DFT results

With PET-OMat-S (machine-learned potential), we obtain for orthorhombic Ca₄NPTe (Cmcm) a bulk modulus K of 52 GPa.

With DFT-PBEsol, we obtain for LiIrTe2 (R-3m) a bulk modulus K of 46 GPa.

Calculations on trigonal Lu₃Sb₂S (P3̄m1) with MACE-MPA-0 (machine-learned potential) yield a bulk modulus K of 71 GPa.

Calculations on hexagonal AlAuZr₄N₂ (P6̄m2) with DFT-PBEsol yield a bulk modulus K of 160 GPa.

With DFT-PBEsol, we obtain for monoclinic Ti₂Nb₂CN (Pm) (remark: doubtful: it relaxed to a cell whose proportions differ from the given one's by over 8%) a bulk modulus K of 221 GPa.

With DFT-PBEsol, we obtain for tetragonal Au₅SiP (P4/mmm) a bulk modulus K of 139 GPa.

Calculations on triclinic Ag₂SrSiS₃Se (P1) with DFT-PBEsol yield a bulk modulus K of 51 GPa.

With DFT (r2SCAN), we obtain for cubic SnCoNb (F4̄3m) a bulk modulus K of 170 GPa.